formula	space group	theory	result
BN	#187	r2SCAN+rVV10	m_e* in the ab plane 0.52 m_e; electron effective mass m_e* along the c direction 4.3 m_e
C15H24Cl2FeN24O8	#146	r2SCAN+rVV10	m_e* in the ab plane 11 m_e; electron effective mass m_e* along the c direction 9.2 m_e
ordered Rb0.5Li1.5Te	#12	r2SCAN+rVV10	m_e* along b 1.1 m_e; electron mass 9° off the a-axis 1.2 m_e; electron m* at 9° relative to the a–b plane normal 5.5 m_e
Ba3H5I	#63	DFT (r2SCAN)	electron effective mass m_e* along the c direction 0.54 m_e; m_e* along b 0.58 m_e; m_e* along a 0.58 m_e
CuCaF6	#12	DFT (r2SCAN)	electron mass 5° off the a-axis 1.8 m_e; electron m* at 5° relative to the a–b plane normal 12 m_e; m_e* along b 41 m_e
HfLi2TeO6	#146	DFT (r2SCAN)	m_e* in the ab plane 0.85 m_e; electron effective mass m_e* along the c direction 0.71 m_e
NpScBa2S6	#14	r2SCAN+rVV10	electron m* at 17° relative to the a–b plane normal 1.7 m_e; electron mass 17° off the a-axis 3.7 m_e
HoO2H2Cl	#11	r2SCAN+rVV10	electron effective mass along a direction 7° from [101] 0.78 m_e; m_e* along b 0.83 m_e; electron effective mass along a direction 11° from [10−1] 1.8 m_e
CdN2H6F2	#12	r2SCAN+rVV10	CB effective mass m_e* at 4° from the a* direction 0.37 m_e; electron mass 4° off the c-axis 0.52 m_e; m_e* along b 0.55 m_e
C16H12BrClO2S	#2	r2SCAN+rVV10	m_e* along a 1.3 m_e; electron effective mass along a direction 6° from [01−1] 23 m_e
C13H11ClN2OPt	#2	r2SCAN+rVV10	CB effective mass m_e* at 10° from the a* direction 2.3 m_e; electron effective mass along a direction 15° from [01−1] 4.2 m_e; electron effective mass at 22° from the b axis 20 m_e
CmPoCl	Pnma	r2SCAN+rVV10	m_e* along b 0.64 m_e; m_e* along a 0.72 m_e; electron effective mass m_e* along the c direction 0.88 m_e
Ca10(CO3)(PO4)6	P1	DFT (r2SCAN)	electron mass 12° off the a-axis 0.62 m_e; electron effective mass along a direction 3° from [01−1] 0.65 m_e; electron effective mass along a direction 10° from [1−1−1] 0.71 m_e
Co2P5O16	#13	r2SCAN+U	m_e* along b 12 m_e; electron mass 2° off the a-axis 16 m_e
Tl2ZnPdF6	P4/mmm	DFT (r2SCAN)	m_e* in the ab plane 9.4 m_e
C26H24N2O10S2Zn	#2	r2SCAN+rVV10	m_e* along [1−10] 6.9 m_e; electron mass 14° off the c-axis 42 m_e
PdCoBi2O6	#14	r2SCAN+U	electron effective mass m_e* along the c direction 1.1 m_e; m_e* along b 1.3 m_e; conduction-band effective mass along the bc-plane normal 1.4 m_e
Fe2LiRbCl8	#12	r2SCAN+U+rVV10	conduction-band effective mass along the bc-plane normal 26 m_e; m_e* along b 36 m_e; electron effective mass m_e* along the c direction 44 m_e
CrOF	#59	r2SCAN+U+rVV10	m_e* along b 0.61 m_e; m_e* along a 7.0 m_e
C12H10Cl2CsN2O4	#2	r2SCAN+rVV10	m_e* along a 0.61 m_e; m_e* along b 36 m_e
B6N6H10	#15	r2SCAN+rVV10	electron m* at 15° relative to the a–b plane normal 0.94 m_e; electron mass 15° off the a-axis 2.6 m_e; m_e* along b 9.5 m_e
C11H10Cl2N2NiO	P-1	r2SCAN+rVV10	m_e* along a 4.9 m_e
MgMn4O8	Pm	r2SCAN+U	m_e* along b 1.5 m_e; CB effective mass m_e* at 2° from the a* direction 13 m_e
Tl3Bi(AsO4)2	P-3m1	DFT (r2SCAN)	m_e* in the ab plane 0.42 m_e; electron effective mass m_e* along the c direction 1.3 m_e
Na2B2Se7	#15	DFT (r2SCAN)	CB effective mass m_e* at 13° from the a* direction 0.27 m_e; electron mass 13° off the c-axis 1.1 m_e; m_e* along b 4.7 m_e
C10H12N2O4S	#2	r2SCAN+rVV10	electron m* at 6° relative to the a–b plane normal 1.2 m_e; electron mass 5° off the a-axis 3.7 m_e; conduction-band effective mass 3° off the ac-plane normal 18 m_e
K2Ag2SnSe4	P2/c	r2SCAN+rVV10	conduction-band effective mass along the bc-plane normal 0.15 m_e; electron effective mass m_e* along the c direction 0.31 m_e; m_e* along b 0.39 m_e
SrCa(CO3)2	C2/c	DFT (r2SCAN)	electron m* at 16° relative to the a–b plane normal 1.3 m_e; m_e* along b 2.6 m_e; electron mass 16° off the a-axis 2.9 m_e
GdNaPo2	#166	r2SCAN+rVV10	m_e* in the ab plane 0.52 m_e; electron effective mass m_e* along the c direction 0.86 m_e
CrBrCl2	C2/m	r2SCAN+U+rVV10	electron effective mass along a direction 8° from [101] 1.3 m_e; m_e* along b 4.7 m_e; electron effective mass along a direction 9° from [10−1] 8.7 m_e
K4CuNp3O12	I4/mmm	DFT (r2SCAN)	m_e* in the ab plane 3.0 m_e
chalcomenite (CuSeO3·2H2O)	-	DFT (r2SCAN)	electron effective mass m_e* along the c direction 3.7 m_e; m_e* along a 20 m_e; m_e* along b 23 m_e